When ordered Ga0.25Al0.75As (space group P-43m) is calculated with r2SCAN meta-GGA, the electronic contribution to the dielectric constant from r2SCAN is 8.95. We ran r2SCAN meta-GGA on Zn3BeS4 (space group R3m) and found that its electronic contribution to the dielectric constant from r2SCAN is 5.30.